[r2SCAN with HSE06 band edges] BeTe(110) contacted by Y (remark: this method failed a lab check: a barrier's change between two contacts on one III–V crystal; this method failed a lab check: a barrier's change between two nitrides or other such compounds on Si or Ge): electron barrier = 0.944 eV, hole barrier = 1.46 eV
[r2SCAN+rVV10 with HSE06 band edges] Au(111)/MgO(100) contact, coincidence cell 2 (remark: this method failed a lab check: a barrier's change between two metals on one substrate): electron barrier = 4.44 eV, hole barrier = 2.25 eV
[r2SCAN+rVV10 with HSE06 band edges] TiSi2(010) (Cmcm)/tetragonal HfO2(001) contact (remark: this method failed a lab check: a barrier's change between two metals on one substrate): electron barrier = 1.10 eV, hole barrier = 5.20 eV
[r2SCAN+rVV10 with HSE06 band edges] LaS(100)/CaS(100) contact (remark: this method failed a lab check: a barrier's change between two metals on one substrate): electron barrier = 0.400 eV, hole barrier = 3.00 eV
[r2SCAN+rVV10 with HSE06 band edges] Au(111)/GdVO4(110) contact (remark: this method failed a lab check: a barrier's change between two metals on one substrate; 4f levels left out): electron barrier = 0.683 eV, hole barrier = 3.78 eV
[r2SCAN+rVV10 with HSE06 band edges] TiN(100)/AlSb(110) contact (remark: this method failed a lab check: a barrier's change between two metals on one substrate): electron barrier = 1.02 eV, hole barrier = 0.538 eV
[r2SCAN with HSE06 band edges] BeTe(110) contacted by Ru (remark: this method failed a lab check: a barrier's change between two contacts on one III–V crystal; this method failed a lab check: a barrier's change between two nitrides or other such compounds on Si or Ge): electron barrier = 1.43 eV, hole barrier = 0.979 eV
[r2SCAN+rVV10 with HSE06 band edges] TaS2(0001)/MgI2(0001) contact (remark: this method failed a lab check: a barrier's change between two metals on one substrate): electron barrier = 3.23 eV, hole barrier = 0.909 eV